Computed values

## Sc₂SeTe₂ [No. 166]
optB86b-vdW results
D(E) averaged from about 0.2 eV below to about 0.2 eV above EF: 0.075 states/eV per atom